First-principles data

Within r2SCAN+rVV10, Sr(Sb) in antimonselite (Sb₂Se₃) (4c Wyckoff site, 6 Se neighbors, mean distance 2.95 Å) is found to have a distance from the Sr atom to its nearest neighbour, Se (charge +1) of 3.04 Å, a displacement of the Sr atom from the lattice site (charge +1) of 0.70 Å, a distance from the Sr atom to its nearest neighbour, Se (charge -1) of 3.07 Å and a displacement of the Sr atom from the lattice site (charge -1) of 0.43 Å.
the wet-chemical oxidation of the Ge-Si bond in SiGe (Ge(OH)₃-SiH₃ cluster) by F⁻-containing aqueous H₂O₂ (3 extra waters included explicitly, relative to the preassociated etchant at 1 M, multistep oxidation path) was studied in ωB97M-V/C-PCM//B3LYP-D4 (remark: this method missed its lab check; B3LYP-D4 and ωB97M-V disagree, so the saddle may be misplaced; ωB97M-V's barriers for Ge and SiGe are far above those from measured etch rates), where its Gibbs energy barrier at 25 °C (largest rise from the reactants or any minimum reached first) equals 95.2 kJ/mol and its log10 of the Eyring rate per bond in s⁻¹ (25 °C, 1 mol/L of preassociated etchant) equals -3.9.